formula & symmetry & case & theory & remark & result \\
\hline
ScAt$_3$ & Cmcm & - & HSE06+D3(BJ) & doubtful & directionally averaged hole effective mass (harmonic mean) 0.315 m0 \\
ε-Ti$_2$N & - & +1.5% uniaxial strain along [110], other dimensions held & GFN1-xTB (tight binding) & - & lowest zone-center optical phonon frequency (negative if imaginary) -135.0 cm-1 \\